Simulation summary

Within DFT-HSE06, Ca_{Ge} in α-quartz germanium(IV) oxide (remark: this charge state isn't settled) is found to have a distance between Ca and its nearest neighbor O in the +4 charge state of 2.20 angstrom, a displacement of Ca from the lattice site in charge state +4 of 2.21 angstrom, a distance between Ca and its nearest neighbor O in the +3 charge state of 2.16 angstrom, a displacement of Ca from the lattice site in charge state +3 of 2.04 angstrom, a distance between Ca and its nearest neighbor O in the 0 charge state of 2.09 angstrom and a displacement of Ca from the lattice site in charge state 0 of 1.67 angstrom.